Computed values

When ScRhCu2 (space group F-43m) is calculated with r2SCAN, the density is 8.00 g/cm³, the energy above competing phases is 194 meV/atom, the cohesive energy is 4.66 eV/atom and the states at Fermi level is 0.48 per eV per atom.
We ran HSE06 on Mg3Rh2H12 (space group R3, No. 146) and found that its theoretical least direct gap is 4.00 eV.